First-principles data

- Cu4Ca2AsP3 (P-4m2, No. 115): DFT-r2SCAN absolute value of the nuclear quadrupole coupling constant of arsenic 145 MHz, highest As NQR frequency 72.4 MHz
- Au3Pd2La3 (Cmcm, No. 63): DFT-r2SCAN interband imaginary permittivity ε″ at 0.5 eV 81, interband imaginary permittivity ε″ at 0.75 eV 53, interband imaginary permittivity ε″ at 1 eV 34, interband imaginary permittivity ε″ at 1.25 eV 25, interband imaginary permittivity ε″ at 1.5 eV 20, interband imaginary permittivity ε″ at 2 eV 14
- V2Sc2Ge2N (I4/mmm, No. 139): DFT-r2SCAN Sc 3d PDOS at E_F (states/eV/Sc atom) 0.64, V 3d PDOS at E_F (states/eV/V atom) 0.84, Ge 4s PDOS at E_F (states/eV/Ge atom) 0.006, Ge 4p PDOS at E_F (states/eV/Ge atom) 0.23, N 2p PDOS at E_F (states/eV/N atom) 0.18
- Sc3P2Se (P63/mmc, No. 194): DFT-r2SCAN Sc–P nearest-neighbor distance 2.59 Å, Sc–Se nearest-neighbor distance 2.81 Å
- ZnAu4Ca2Si3 (P-4m2, No. 115): DFT-r2SCAN zz component of the Ca electric-field-gradient tensor in its principal axis system 0.95 ×10²¹ V/m², EFG asymmetry parameter η at the Ca site 0.44, absolute value of the nuclear quadrupole coupling constant of calcium 0.938 MHz, highest Ca NQR frequency 0.197 MHz, zz component of the Zn electric-field-gradient tensor in its principal axis system -0.39 ×10²¹ V/m², EFG asymmetry parameter η at the Zn site 0.00
- AlMnNi2 (P4/mmm, No. 123): DFT-r2SCAN volume-normalized absorption cross section of a small nanosphere in water (400–700 nm) 18 μm²/μm³, volume-normalized absorption cross section of a small nanosphere in water (700–1350 nm) 6.7 μm²/μm³
- Tl3PbPu2S6 (C2/m): r2SCAN+rVV10 magnetisation μ_0M 0.32 T, spin polarisation P(E_F) 100 %
- Zn3Ni8Zr (P3m1, No. 156): DFT-r2SCAN bare plasma frequency ω_pl 3.04 eV, r.m.s. Fermi speed 2.26 ×10⁵ m/s, ρλ 14.2 ×10⁻¹⁶ Ω m², min. plasma freq. 2.63 eV, maximum Drude plasma frequency 3.23 eV, electrical resistivity times electron mean free path (ρ·λ) for transport along the best axis 13.3 ×10⁻¹⁶ Ω m²
- Bi2Ir (Pnnm, No. 58): r2SCAN+rVV10 unscreened Drude plasma frequency ħω_p 4.04 eV, minimum principal-axis bare plasma energy ħω_p,min 3.45 eV, position of the lowest plasmon resonance 17.53 eV, total solar absorptance of an opaque surface 48 %, visible transmittance T_vis at a film thickness of 10 nm 20 %, spectral width of the indefinite-permittivity range 0.00 eV
- SnCu2F8 (C2/m, No. 12): DFT-r2SCAN ratio of bulk to shear moduli (K/G) 2.68, longitudinal wave velocity 4.27 km/s, transverse sound velocity 2.13 km/s, average elastic wave velocity v_m 2.39 km/s, Debye temp. 307 K, minimum lattice thermal conductivity 0.88 W/mK
- MgLaRbS3 (Cmcm, No. 63): r2SCAN+SOC spin-orbit-induced spin splitting in the valence band 0.00 meV, k-linear spin-splitting coefficient of the valence band 0.00 eV Å, conduction-band spin splitting 0.00 meV, k-linear conduction-band spin-splitting coefficient 0.00 eV Å
- Au2Pd2Ca5 (Cmce, No. 64): DFT-r2SCAN bare plasma frequency ω_pl 2.96 eV, r.m.s. Fermi speed 3.85 ×10⁵ m/s, ρλ 23.7 ×10⁻¹⁶ Ω m², min. plasma freq. 2.77 eV, maximum Drude plasma frequency 3.07 eV, electrical resistivity times electron mean free path (ρ·λ) for transport along the best axis 21.4 ×10⁻¹⁶ Ω m²
- Ag2YLaAs4 (P4mm, No. 99): DFT-r2SCAN As 4s orbital occupancy per atom 1.6, band center ε_4s − E_F of occupied As states -10.53 eV, As 4p orbital occupancy per atom 3.7, band center ε_4p − E_F of occupied As states -2.55 eV
- C12H11Cl2N3Zn (P-1, No. 2): r2SCAN+rVV10 ΔH_f -0.18 eV atom⁻¹
- Zn3TeS2 (Cc, No. 9): DFT-r2SCAN G 31.7 GPa, Young's modulus E 82.0 GPa, transverse contraction ratio 0.29, D_calc 4.82 g cm⁻³, hydrostatic bulk modulus 66.2 GPa, A^U 0.81
- Zr6N5 (C2/m, No. 12): DFT-r2SCAN B_0 226 GPa
- Y8CoZn2 (C2/m): DFT-r2SCAN zz component of the Co electric-field-gradient tensor in its principal axis system -1.67 ×10²¹ V/m², EFG asymmetry parameter η at the Co site 0.57, absolute value of the nuclear quadrupole coupling constant of cobalt 16.9 MHz, highest Co NQR frequency 3.51 MHz, zz component of the Zn electric-field-gradient tensor in its principal axis system -4.20 ×10²¹ V/m², EFG asymmetry parameter η at the Zn site 0.59
- Rh2NiMgC (P4/mmm, No. 123): DFT-r2SCAN (remark: metallic, and in good metals electrons carry most of the heat) ratio of bulk to shear moduli (K/G) 2.16, longitudinal wave velocity 6.46 km/s, transverse sound velocity 3.46 km/s, average elastic wave velocity v_m 3.87 km/s, Debye temp. 498 K, minimum lattice thermal conductivity 1.4 W/mK
- YbAgSn (P-6m2): DFT-r2SCAN ΔH_f -0.58 eV atom⁻¹
- Al6GaAg (P4/mmm, No. 123): DFT-r2SCAN volume-normalized absorption cross section of a small nanosphere in water (400–700 nm) 3.0 μm²/μm³, volume-normalized absorption cross section of a small nanosphere in water (700–1350 nm) 0.77 μm²/μm³
- LuK3Si2O7 (P63/mmc, No. 194): DFT-r2SCAN mean Bader effective charge Q_B of K 0.85 e, mean Bader effective charge Q_B of Lu 2.27 e, mean Bader effective charge Q_B of Si 3.31 e, mean Bader effective charge Q_B of O -1.63 e
- Fe2AcSr3O8 (Amm2, No. 38): r2SCAN+U electron effective mass for density of states calculations 7.5 m0, electron effective density of states (Nc) at 300 K 5.2e+20 cm^-3, energy of the next same-spin conduction band above the lowest conduction band 0.02 eV, hole mass 1.1 m0, density of states effective mass of holes 4.3 m0, effective density of states at the valence band edge at 300 K 2.2e+20 cm^-3
- IrHf (P21/m, No. 11): DFT-r2SCAN DOS at the Fermi level 0.42 per eV per atom
- langbeinite-type K2Ni2S3O12: r2SCAN+U O 2p orbital occupancy per atom 5.0, O 2p-band center vs. VBM (occupied states) -3.00 eV
- Hf4ZrZn5 (P4/mmm): DFT-r2SCAN volume per atom 17.8 Å3/atom
- In5Ni2Ti4 (P2/m, No. 10): DFT-r2SCAN second-order elastic constant C11 181 GPa, second-order elastic constant C12 63.1 GPa, second-order elastic constant C13 60.3 GPa, second-order elastic constant C22 176 GPa, second-order elastic constant C23 66.4 GPa, second-order elastic constant C33 189 GPa
- Ca3Ce2ZrP6 (C2/m): DFT-HSE06 computed E_g 0.71 eV
- NiAgK2Br6 (I4/m, No. 87): r2SCAN+U+rVV10 zz component of the K electric-field-gradient tensor in its principal axis system -0.74 ×10²¹ V/m², EFG asymmetry parameter η at the K site 0.00, absolute value of the nuclear quadrupole coupling constant of potassium 1.07 MHz, highest K NQR frequency 0.537 MHz, zz component of the Ag electric-field-gradient tensor in its principal axis system -2.10 ×10²¹ V/m², EFG asymmetry parameter η at the Ag site 0.00
- Al5Zn2La (Immm, No. 71): DFT-r2SCAN mean Bader effective charge Q_B of La 1.35 e, mean Bader effective charge Q_B of Zn -1.69 e, mean Bader effective charge Q_B of Al 0.41 e
- ZrCoSi (P4/nmm): DFT-r2SCAN G 105 GPa, Young's modulus E 256 GPa, transverse contraction ratio 0.21, D_calc 6.60 g cm⁻³, hydrostatic bulk modulus 149 GPa, A^U 0.48
- InHfSc14 (P4/mmm, No. 123): DFT-r2SCAN Sc 3d orbital occupancy per atom 1.8, band center ε_3d − E_F of occupied Sc states -0.86 eV, Hf 5d orbital occupancy per atom 3.1, band center ε_5d − E_F of occupied Hf states -0.99 eV, In 5s orbital occupancy per atom 1.3, band center ε_5s − E_F of occupied In states -5.83 eV
- AuCuCs4As2 (C2/m, No. 12): DFT-HSE06 computed lowest direct bandgap 1.64 eV, bandgap calculated with spin–orbit coupling (SOC) 1.47 eV, computed E_g^dir (with SOC) 1.60 eV